hydroxylated (-111) surface of monoclinic HfO₂ (2.3 μ1-OH and 2.3 bridging OH per nm²) with 6.1 HCl per nm² adsorbed, removal of one surface atom as H2O(g), 1.31 nm² cell | rev-vdW-DF2//r2SCAN+rVV10 (remark: not checked against measurements; an upper bound) | lowest removal energy found among the sites, with any ligands supplied by the surface 0.85 eV
Se monovacancy in a free-standing GaSe monolayer | hybrid DFT (HSE06) (remark: a charge is only barely stable) | stable charge state at midgap Fermi level 0.00 e | highest accessible stable charge state q 2 e | q_min (stable charge states) -1 e
reaction cyclo[C(CH3)CH2CH2CHCH]* → MeCpH* + H* on Ir(111), MeCpH: 1-methylcyclopentadiene | harmonic transition-state theory on optB88-vdW//rev-vdW-DF2 (remark: the same calculation in rev-vdW-DF2 missed its lab check on barriers) | log10 of the forward rate constant in s⁻¹ at 200 °C 9.5 | log10 of the forward rate constant in s⁻¹ at 300 °C 10.1 | log10 of the forward rate constant in s⁻¹ at 400 °C 10.5 | log₁₀(k_−1/s⁻¹), reverse step, per site with θ = 1 for each reacting adsorbate, T = 300 °C 5.3
CH₃C(CH)CH₂(ads) → CH₃C(CH)CH(ads) + H(ads) on the W(110) surface | optB88-vdW//rev-vdW-DF2 (remark: not checked against measurements) | reaction energy for separately adsorbed reactants and products -0.52 eV